- clean Pt(111) surface, one impact of a neutral 6.8 eV Xe atom, incident at 45° from the normal, on a line that passes 1.08 Å from Pt at the top and 1.87 Å from Pt at the top, slab at 0 K, depths below the host's highest atom, negative above it: r2SCAN molecular dynamics (remark: one trajectory, not a mean) potential energy change ΔV at 1.3 fs along the trajectory -0.07 eV, potential energy change ΔV at 24 fs along the trajectory -0.11 eV, potential energy change ΔV at 44.4 fs along the trajectory -0.11 eV, potential energy change ΔV at 64.8 fs along the trajectory 0.02 eV, potential energy change ΔV at 85.7 fs along the trajectory 0.65 eV, potential energy change ΔV at 108.3 fs along the trajectory 1.85 eV
- amorphous mixed oxide of indium, gallium and zinc in the atomic proportions 1:2:1, O atom (bonded to 4 In at 2.07 to 2.35 Å), defect-free, quenched sample 1: LAK on r2SCAN geometries (remark: such values missed their lab check; a learned potential made the glass) C_Q(¹⁷O) 2.81 MHz
- silanol-terminated SiO₂(101) in the α-cristobalite structure, α_OH = 4.9 OH/nm² (single silanols only), reaction O-Hf(C5H5)(NMe2)2* + O3 → O-Hf(NMe2)2(C5H5O3)* (oxidant's insertion; following O-H* + HfCp(NMe2)3 → O-Hf(C5H5)(NMe2)2* + HNMe2; the grafted Hf is bonded to one O of the surface), 1.63 nm² cell: RPBE//r2SCAN+rVV10 (remark: not checked against measurements; an electron probably moves on adsorption; its electronic state is in doubt; the surface has already gained unpaired spins) adsorption energy before reaction, E(adsorbed) − E(separated) -0.27 eV
- a-InGaZnO₄ (low density, 5.53 g/cc), In atom (bonded to 5 O; to 6 O without the defect; 2.55 Å from the defect) at interstitial H (charge +1; as a hydroxyl; nearest metals Zn at 2.3 Å, Zn at 2.4 Å, In at 2.5 Å, Ga at 2.7 Å and Ga at 3.4 Å): LAK on r2SCAN geometries (remark: such values missed their lab check, which had only other elements; a learned potential made the glass) C_Q(¹¹⁵In) 101 MHz
- GaAs (space group No. 216), Ca solute atom at an Ga lattice site, coherent TB on (111),, a rotation twin, charge -1, relative to its site in the bulk on the polar fault's lower-energy side: r2SCAN (VASP) (remark: not checked against measurements; uncertain by about 0.005 eV from the potential step across the fault) site energy at 1.2 Å from the fault center toward the anion face (hexagonal stacking) -0.073 eV, E_seg (cubic stacking, 2.0 Å from the fault midplane toward the cation face) -0.112 eV, relative defect energy ΔE at a cubic (k) site 4.5 Å from the fault mid-plane towards the anion-polar face 0.006 eV, E_seg (cubic stacking, 5.3 Å from the fault midplane toward the cation face) 0.002 eV
- gas-phase dissociative ionization e⁻ + NiCl2(OMe2) → NiCl(OMe2)⁺ + Cl + 2 e⁻: B2GP-PLYP-D3(BJ)//ωB97X-D3(BJ) (remark: not checked against measurements) thermochemical onset at 0 K 10.93 eV
- SiH₃OCH(CH₂N(CH₃)₂)(CH₃) surface species on copper (111): rev-vdW-DF2 (remark: some starts fell apart, so it may be short-lived) zero-point energy change on adsorption (ΔZPE) -0.05 eV, adsorbate net charge from Bader charge analysis 0.08 e, adsorbate-induced work function change, one adsorbate per 0.9 nm² -0.21 eV, highest adsorbate normal-mode frequency (harmonic approximation) 3039 cm^-1
- gaseous Hf(tBu)(OMe)3, name: (tert-butyl)trimethoxohafnium: ωB97X-D3(BJ) centre-to-ligand Hf–C distance 2.232 Å, centre-to-ligand Hf–O distance 1.930 Å, bond angle ∠(C–Hf–O) 104 degrees, O–Hf–O interatomic angle 114 degrees
- bare W(110), reaction Mo(NtBu)2(NMe2)2 → Mo(NtBu)2(NMe2)* + NMe2* (Mo(NtBu)2(NMe2)2 = bis(tert-butylimido)bis(dimethylamido)molybdenum) at a full inhibitor layer of acetylacetone (enol) (bound by Hacac → C5H7O2* + ½ H2; 2.7 per nm²), 1.48 nm² cell: optB88-vdW//r2SCAN+rVV10 (remark: not checked against measurements; from a constrained structure, not a true saddle) apparent barrier (transition state vs. separated reactants) 3.08 eV, activation energy from the adsorbed state 4.16 eV, ΔE_TS, inhibited minus uninhibited surface, each at its best site 7.88 eV
- a-HfO₂ with a surface OH coverage of 6.7 per nm², HfI4 adsorbed on a full inhibitor layer of butylphosphonic acid (bound by BuPO3H2 + OH* → PC4H10O3* + H2O; 3.3 per nm²), 1.19 nm² cell: optB88-vdW//r2SCAN+rVV10 (remark: not checked against measurements; one patch of a glass that a learned potential made) molecular ΔE_ads (negative for binding) -0.80 eV
- gaseous MoO2(CH3)I: ωB97X-D3(BJ) μ 2.53 D
- V_O + 2 H near the a-Al₂O₃/a-InGaZnO₄ interface, 1.6 Å into the amorphous InGaZnO4 from interface 2: HISS (remark: one site in one model; includes a wider rearrangement of the stack; a lower structure may be missing; the passivant doesn't stay bonded at the defect; a nearby site is lower; a lower state of another sort isn't counted; an unsure charge correction; not checked against measurements) energy change on passivation, atoms exchanged with H₂ molecules, Fermi level at midgap of amorphous InGaZnO₄ (negative if exothermic) -2.90 eV